{"formula": "Ti₅Ni₃", "sg": "P4/mmm, #123", "case": "biaxial ε∥ = +1.2%, (001) plane", "xc": "MEAM (force field)", "E_strained − E_unstrained [meV atom⁻¹]": 1.733, "half-trace of the in-plane stress tensor (compression negative) [GPa]": 1.619}
{"formula": "Ta₅Cr₂", "sg": "R3̄m, #166", "case": "biaxial ε∥ = +1.5%, (0001) plane", "xc": "PET-OMAD-S (machine-learned potential)", "E_strained − E_unstrained [meV atom⁻¹]": 5.321, "half-trace of the in-plane stress tensor (compression negative) [GPa]": 3.653}
{"formula": "WS3", "sg": "Pm-3m", "case": "+1% uniaxial strain along [111], other dimensions held", "xc": "LDA", "E_strained − E_unstrained [meV atom⁻¹]": 1.092, "longitudinal stress in uniaxial tension (+) or compression (−) [GPa]": 1.431}
{"formula": "Pb₂Se₃", "sg": "R3̄c, #167", "case": "biaxial ε∥ = -0.5%, (0001) plane", "xc": "GFN1-xTB (tight binding)", "E_strained − E_unstrained [meV atom⁻¹]": 0.196, "half-trace of the in-plane stress tensor (compression negative) [GPa]": -0.354}
{"formula": "Pb₇S₃Se₃Te", "sg": "R3m, #160", "case": "biaxial ε∥ = -2%, (0001) plane", "xc": "SevenNet-0 (machine-learned potential)", "E_strained − E_unstrained [meV atom⁻¹]": 3.977, "half-trace of the in-plane stress tensor (compression negative) [GPa]": -1.092}
{"formula": "Sn₅S₂SeTe₂", "sg": "R3̄m, #166", "case": "+1.6% (0001) biaxial strain, out-of-plane dimension fixed", "xc": "optPBE-vdW", "E_strained − E_unstrained [meV atom⁻¹]": 4.533, "half-trace of the in-plane stress tensor (compression negative) [GPa]": 1.549}
{"formula": "V₅Pd", "sg": "C2/m, #12", "case": "-2.25% (001) biaxial strain, out-of-plane dimension fixed", "xc": "PET-OMAD-S (machine-learned potential)", "E_strained − E_unstrained [meV atom⁻¹]": 17.78, "half-trace of the in-plane stress tensor (compression negative) [GPa]": -10.11}
{"formula": "HfTiCr₄", "sg": "Pmma, #51", "case": "uniaxially strained by -4.5% along [100]", "xc": "PET-OMat-S (machine-learned potential)", "E_strained − E_unstrained [meV atom⁻¹]": 17.03, "longitudinal stress in uniaxial tension (+) or compression (−) [GPa]": -8.857}
{"formula": "Cs₂NaMnH₆", "sg": "P3̄m1, #164", "case": "biaxial ε∥ = +3%, (0001) plane", "xc": "MACE-MPA-0 (machine-learned potential)", "E_strained − E_unstrained [meV atom⁻¹]": 5.425, "half-trace of the in-plane stress tensor (compression negative) [GPa]": 1.417}
{"formula": "Cu9In2Ge", "sg": "P4/mmm", "case": "+2% biaxial strain in the (110) plane, other dimensions held", "xc": "PET-OMAD-S (machine-learned potential)", "E_strained − E_unstrained [meV atom⁻¹]": 8.259, "half-trace of the in-plane stress tensor (compression negative) [GPa]": 4.789}
{"formula": "La₂NiGa₁₀", "sg": "I4/mmm, #139", "case": "biaxial ε∥ = +1%, (100) plane", "xc": "PET-OMAD-S (machine-learned potential)", "E_strained − E_unstrained [meV atom⁻¹]": 0.953, "half-trace of the in-plane stress tensor (compression negative) [GPa]": 0.694}
{"formula": "Li₂HgSnS₂Te₂", "sg": "C2, #5", "case": "+5.4% [010]/[001] shear strain", "xc": "PET-MAD-S 1.6 (machine-learned potential)", "E_strained − E_unstrained [meV atom⁻¹]": 4.910, "shear stress [GPa]": 1.079}
{"formula": "Y3C2", "sg": "R-3m", "case": "-0.8% biaxial strain in the (11-20) plane", "xc": "SevenNet-0 (machine-learned potential)", "E_strained − E_unstrained [meV atom⁻¹]": 1.070, "half-trace of the in-plane stress tensor (compression negative) [GPa]": -1.038}
{"formula": "Fe₂Co₅Ni", "sg": "I4/mmm, #139", "case": "uniaxially strained by -2% along [001]", "xc": "LDA", "E_strained − E_unstrained [meV atom⁻¹]": 1.974, "longitudinal stress in uniaxial tension (+) or compression (−) [GPa]": -3.147}
{"formula": "Sn₂Si₅C", "sg": "I4̄, #82", "case": "biaxial ε∥ = +1.2%, (001) plane", "xc": "r²SCAN", "E_strained − E_unstrained [meV atom⁻¹]": 2.758, "half-trace of the in-plane stress tensor (compression negative) [GPa]": 1.857}
{"formula": "HfZrSeO₅", "sg": "Pm, #6", "case": "uniaxially strained by -1% along [010]", "xc": "r2SCAN+D3(BJ)", "E_strained − E_unstrained [meV atom⁻¹]": 1.268, "longitudinal stress in uniaxial tension (+) or compression (−) [GPa]": -2.960}
{"formula": "CuIr7", "sg": "Fm-3m", "case": "-1% biaxial strain in the (001) plane", "xc": "GFN1-xTB (tight binding)", "E_strained − E_unstrained [meV atom⁻¹]": 2.218, "half-trace of the in-plane stress tensor (compression negative) [GPa]": -2.898}
{"formula": "Ir₃AgCu₄", "sg": "Cm, #8", "case": "biaxial ε∥ = +0.5%, (001) plane", "xc": "PET-OMAD-S (machine-learned potential)", "E_strained − E_unstrained [meV atom⁻¹]": 0.682, "half-trace of the in-plane stress tensor (compression negative) [GPa]": 1.611}
{"formula": "Sr₂CuO₂I", "sg": "R3̄m, #166", "case": "biaxial ε∥ = -2.4%, (0001) plane", "xc": "LDA", "E_strained − E_unstrained [meV atom⁻¹]": 9.346, "half-trace of the in-plane stress tensor (compression negative) [GPa]": -2.745}
{"formula": "Ca₂Pd₃AgGa₄", "sg": "P4̄m2, #115", "case": "biaxial ε∥ = +0.5%, (001) plane", "xc": "r²SCAN", "remark": "doubtful", "E_strained − E_unstrained [meV atom⁻¹]": 0.086}
{"formula": "Y₈C₂BiPb₃", "sg": "Amm2, #38", "case": "biaxial ε∥ = +0.8%, (001) plane", "xc": "PET-MAD-S 1.6 (machine-learned potential)", "E_strained − E_unstrained [meV atom⁻¹]": 1.576, "half-trace of the in-plane stress tensor (compression negative) [GPa]": 1.188}
{"formula": "cubic double perovskite strontium aluminum niobate", "case": "+2.25% (111) biaxial strain, out-of-plane dimension fixed", "xc": "r²SCAN", "E_strained − E_unstrained [meV atom⁻¹]": 16.08, "half-trace of the in-plane stress tensor (compression negative) [GPa]": 9.222}
{"formula": "orthorhombic mercuric oxide", "case": "uniaxially strained by +1.5% along [100]", "xc": "rev-vdW-DF2", "E_strained − E_unstrained [meV atom⁻¹]": 0.961, "longitudinal stress in uniaxial tension (+) or compression (−) [GPa]": 1.240}
{"formula": "Ti2Ta5", "sg": "I4/mmm", "case": "-3.6% biaxial strain in the (100) plane, other dimensions held", "xc": "PET-OMAD-S (machine-learned potential)", "E_strained − E_unstrained [meV atom⁻¹]": 47.87, "half-trace of the in-plane stress tensor (compression negative) [GPa]": -13.45}